Computed values

| crystal | symmetry | case | functional | remark | result |
|---|---|---|---|---|---|
| niobium subcarbide (Nb2C) | P-3m1 | Ag dopant on a Nb site, 1 of 18 replaced | PET-OMAD-S (machine-learned potential) | - | ΔE_sub 3.0 eV |
| MgLa2HfO6(11-20) surface | R-3 | 5.7 Å thick layer | vdW-DF-C09 | - | E_vac − E_CBM 1.6 eV |
| Pd2PtGe2(100) surface | Cmc2_1 | 3.8 Å thick layer | r2SCAN | - | density of states N(E) averaged over approximately E_F ± 0.2 eV 0.612 states/eV per atom |
| A15 V3Sb | Pm-3n | Bi dopant on a Sb site, 1 of 8 replaced | vdW-DF-cx | - | density of states N(E) averaged over approximately E_F ± 0.4 eV 0.842 states/eV per atom |
| TaNi2Al3 | P4/mmm | (110) surface, 4.0 Å film | vdW-DF3-opt2 | - | work function 4.6 eV |
| La3NPSb(110) surface | P2_1/m | 11.5 Å thick layer | r²SCAN+SOC | - | E_vac − E_CBM 2.9 eV |
| AuAg3In8 | Pm-3m | - | HSE06 | doubtful: it includes the strain energy of another functional's geometry | E_form -0.1 eV per atom |
| ScSbTe | I4/mmm | neutral vacant Sb site, 30-site supercell | HSE06 | - | theoretical electronic gap between occupied and empty levels 0.000 eV |
| Ag3In(001) surface | Pmmn | 15.3 Å thick layer | WC | doubtful: it includes the strain energy of another functional's geometry | γ_surf 0.8 J m⁻² |
| MoNCl3 | P-1 | neutral Cl vacancy (site 4 of 6), 40-atom cell | rVV10 | doubtful: the result may have an error that comes from the set-up or the analysis | maximum atom-resolved spin moment 0.193 μ_B |
| LaHS2(100) surface | P2_1/m | 15.6 Å thick layer | HSEsol | - | theoretical energy band gap 3.6 eV |
| WPt5(100) surface | Cmmm | 5.8 Å thick layer | HSE06 | doubtful: it includes the strain energy of another functional's geometry | γ_surf 2.4 J m⁻² |